monoclinic ordered CuIn0.5Al0.5SSe in #5, neutral Cu vacancy (site 1 of 2), 32-atom host supercell by r2SCAN+D3(BJ) => computed width of the largest electronic gap close to EF 1.239 eV, computed energy gap between occupied and unoccupied states 0.000 eV